Formula  System  Method  Remark  Quadrupole coupling constant C_Q of ¹¹⁵In [MHz]
low-density a-InGaZnO4 (ρ = 4.75 g/cm³)  In atom (bonded to 4 O at 2.02 to 2.12 Å), defect-free, melt-quenched sample 3  HSE06 on r2SCAN geometries  such values missed their lab check, which had only other elements; a learned potential made the glass; the sign means little, as η is near 1  283